DFT results

CdPbSe2 (R-3m, No. 166), -1.5% biaxial strain parallel to (0001) | DFT-r2SCAN | computed E_gap 0.55 eV
ZnSnO3 (zinc metastannate) (R3m, No. 160), -1.2% biaxial strain parallel to (0001) | rev-vdW-DF2 | elastic strain energy 1.587 meV atom⁻¹ | average in-plane stress (σxx + σyy)/2 (tensile > 0) -1.492 GPa
CdZn3O4 (Cm), +2.4% biaxial strain in the (001) plane | PET-OMat-S (machine-learned potential) | cell volume per atom 13.7 Å³/atom
W2S3Se, sheet | DFT-PBE (remark: doubtful) | electron affinity 3.88 eV
AlInO3 (P63/mmc, No. 194) | DFT-HSE06 | computed smallest direct gap 4.351 eV
Bi3Se4, sheet | WC | ΔEf -0.29 eV atom⁻¹
PdPtSi2 (Pmc21, No. 26) | PET-OMat-S (machine-learned potential) | cell volume per atom 15.2 Å³/atom
24R-silicon carbide, uniaxial [0001] strain of -0.75% | DFT (LDA) | elastic strain energy 1.012 meV atom⁻¹ | uniaxial stress (tension positive) -4.175 GPa
AgLaO6Ti2 (P4/mmm, No. 123) | DFT-PBE (remark: doubtful) | electron effective mass 0.66 m_0
HfO8Zr3 (Pm, No. 6), -1.2% biaxial strain parallel to (001) | DFT (LDA) | reciprocal of the direction-averaged inverse hole effective mass 2.027 m_0
FeSb (iron monoantimonide) (P63/mmc, No. 194), FM | DFT-PBEsol (remark: doubtful) | total magnetic moment per atom 0.62 μB per atom
Ba4Bi2O (I4/mmm) | GLLB-SC | computed E_gap 1.50 eV
Zn4SiGe3N8 (P1) | MACE-MPA-0 (machine-learned potential) | ΔEf -0.33 eV atom⁻¹
Ga4TeSe2S (R3m), -0.75% uniaxial strain along [11-20] | PBE+D3(BJ) | computed E_gap 0.32 eV
K2Li8NbO10Ta (P1, No. 1), -0.8% biaxial strain parallel to (010) | DFT-HSE06 | computed E_gap 5.73 eV
Al2BaHfO6 (P4/mmm, No. 123) | MACE-MPA-0 (machine-learned potential) | cell volume per atom 10.8 Å³/atom
GeN8Si5 (Pm, No. 6) | DFT-PBEsol | reciprocal of the direction-averaged inverse hole effective mass 1.030 m_0
BiS2 (C2/m), +2% biaxial strain in the (001) plane | HSE06@PBE | computed smallest direct gap 1.850 eV
C2NbTa (P-6m2, No. 187) | DFT-r2SCAN | density of electronic states g(E) within roughly 0.2 eV on either side of the Fermi level 0.425 states/eV per atom | Fermi-surface average of vF 6.252 10⁵ m/s
BaPbSn2O6 (Amm2) | HSE06@PBE | computed E_gap 2.28 eV
As2B5P3 (R3m, No. 160) | DFT-PBEsol | reciprocal of the direction-averaged inverse hole effective mass 0.261 m_0
MgLa2GeO6 (P4/mmm) | DFT-PBEsol | electron effective mass 0.51 m_0
CMoNNb (P3m1, No. 156) | DFT-PBEsol | ΔEf -0.56 eV atom⁻¹
CdS4Zn3 (Pm, No. 6), -1.6% biaxial strain parallel to (100) | DFT-PBEsol | cell volume per atom 20.1 Å³/atom
RbYV2O6 (P4/mmm) | PET-OMat-S (machine-learned potential) | bulk elastic modulus 166 GPa
MgGeAs2 (magnesium germanium arsenide) (Pna21, No. 33) | PET-OMat-S (machine-learned potential) | softest optical mode frequency at q = 0 (negative if unstable) 51.27 cm⁻¹
HfSSe (P2/m, No. 10) | rev-vdW-DF2 | softest optical mode frequency at q = 0 (negative if unstable) 41.27 cm⁻¹
Mo2SSe3, two-dimensional crystal | GFN1-xTB (tight binding) | reciprocal of the direction-averaged inverse hole effective mass 1.964 m_0
BrCs4I3 (Im-3m, No. 229), external pressure of 3 GPa | DFT-PBE | static dielectric constant ε0 6.7
AgCo6 (P-3m1, No. 164) | PET-OMat-S (machine-learned potential) | softest optical mode frequency at q = 0 (negative if unstable) 25.85 cm⁻¹
CdMgSSe (P3m1, No. 156) | DFT-PBE | cell volume per atom 26.4 Å³/atom
GaN8Sc7 (P2/m, No. 10) | PW91 | computed smallest direct gap 0.270 eV